First-principles data

Ti₂PbSrO₆ (space group Amm2) by G0W0@r2SCAN (with r2SCAN's spin-orbit coupling added) => computed least direct gap by G0W0 with spin-orbit coupling 3.49 eV, computed excess of the least direct gap over the band gap by G0W0 with spin-orbit coupling 0.00 eV
BeLi₂I₄ (space group Pnma) by r2SCAN+rVV10 => volume 29.4 Å³/atom